Calculated properties

Within HSE06 ΔSCF on r2SCAN+rVV10 geometries, a surface Hf atom (bonded to 6 O, and to O of the adsorbate; 3.7 Å below the adsorbate-free surface's top heavy atom) beside reacted HCHO (turned into CH3O2 (with OH from the slab, on Hf)) on amorphous HfO2 with 6.7 OH per nm² (coverage 0.84 per nm²) (remark: its lab check passed, but had no case like this; one small patch, and a learned potential made the glass; other products may be lower; less sure for a transition metal in a compound) is found to have a Hf 4f7/2 core-level shift with respect to the substrate line of 0.56 eV.